First-principles data

[DFT (r2SCAN)] MgHfPt2 (space group Cmcm): unscreened plasma energy of free electrons = 5.81 eV, least unscreened plasma energy over polarisations = 5.71 eV, lowest plasmon = 13.24 eV, plasmonic quality −ε1/ε2 at 633 nm = 1.0, sunlight absorbed by an opaque piece = 34 %, daylight through a 10 nm film = 47 %
[DFT (r2SCAN)] tetragonal MgPd6In (space group I4mm, No. 107): unscreened plasma energy of free electrons = 3.77 eV, least unscreened plasma energy over polarisations = 3.37 eV, plasmonic quality −ε1/ε2 at 633 nm = 0.39, sunlight absorbed by an opaque piece = 35 %, daylight through a 10 nm film = 23 %, width of hyperbolic range = 0.00 eV